At the DFT-HSE06 level, an N vacancy in the near-interface region of Si3N4 on polar-face GaN (a-Si3N4/GaN(0001) Ga-face, interface 1, 3.7 Å into the a-Si3N4, site bonded to 3 Si) (remark: one site in one model; a metastable level; the defect moves or rebonds away from this site; includes a wider rearrangement of the stack; not converged with the cell's size; this method missed its lab check) shows an ET,vert(0→-1) − EV(GaN) of 3.28 eV, an ionic relaxation energy in charge state -1 after a vertical transition from charge state 0 of 1.10 eV, an ET,vert(-1→0) − EV(GaN) of 1.18 eV, an ionic relaxation energy in charge state 0 after a vertical transition from charge state -1 of 1.00 eV and a mass-weighted distortion ΔQ (0/-1) of 3.0 amu^½ Å.
At the DFT-HSE06 level, the •Ga≡N3 defect near the Al2SiO5/GaN(0001) interface (0.8 Å inside GaN from interface 1, Al2SiO5/GaN on the (0001) Ga face) (remark: one site in one model; one charge is only metastable; this method failed its lab check on Si and SiC) shows an ET,vert(-1→0) − EV(GaN) of 2.57 eV, an ionic relaxation energy in charge state 0 after a vertical transition from charge state -1 of 0.96 eV and a mass-weighted distortion ΔQ (0/-1) of 3.0 amu^½ Å.
According to DFT-HSE06, an O vacancy in the near-interface region of SiO2 on polar-face GaN (a-SiO2/GaN(000-1) N-face, interface 2, 5.9 Å into the a-SiO2, site bonded to 2 Si) (remark: one site in one model; a metastable level; includes a wider rearrangement of the stack; not converged with the cell's size; this method missed its lab check) has an ET,vert(+1→+2) − EV(GaN) of 0.83 eV, an ionic relaxation energy in charge state +2 after a vertical transition from charge state +1 of 1.82 eV and a mass-weighted distortion ΔQ (+2/+1) of 3.0 amu^½ Å.
At the DFT-HSE06 level, an O vacancy near the interface of Al2O3 on GaN(0001) (2.7 Å into the amorphous Al2O3 from interface 1, the Ga face, (0001), of GaN against Al2O3, at a site bonded to 3 Al) (remark: one site in one model; one charge is only metastable; includes a wider rearrangement of the stack; the carrier is trapped on other atoms nearby; not converged with the cell's size; a lower structure may be missing; this method missed its lab check; includes rebonding) shows an ET,vert(+1→+2) − EV(GaN) of 1.51 eV, an ionic relaxation energy in charge state +2 after a vertical transition from charge state +1 of 2.50 eV and a mass-weighted distortion ΔQ (+2/+1) of 10.0 amu^½ Å.
At the DFT-HSE06 level, interstitial hydrogen close to the interface between pseudomorphic Al0.25Ga0.75N and GaN(0001) (2.5 Å into the Al0.25Ga0.75N from interface 1, the Ga face, (0001), of GaN against Al0.25Ga0.75N, bonded to 1 Ga + 1 N at charge +1, bonded to 1 Al + 2 Ga at charge -1) (remark: one site in one model; one charge is only metastable; its depth differs with its charge; this method missed its lab check; includes rebonding) shows an ET,vert(0→+1) − EV(GaN) of 0.07 eV, an ionic relaxation energy in charge state +1 after a vertical transition from charge state 0 of 3.55 eV and a mass-weighted distortion ΔQ (+1/0) of 7.3 amu^½ Å.